DFT-PBEsol predicts that substitutional Ga on the Si site (Ga_Si) in hexagonal TiTaSi₂ (P6̄m2, no. 187) (1 of 18 replaced) has an average DOS within approximately ±0.4 eV of the Fermi level of 0.500 states/eV per atom.